| Crystal | Symmetry | Theory | Result |
|---|---|---|---|
| BiNbO4 | P-1 | DD-r2SCANH with spin-orbit coupling | excess of the least direct gap over the band gap by DD-r2SCANH 0.01 eV |
| TlCuZrS3 | Cmcm | PBE | net moment 0.00 μB/atom |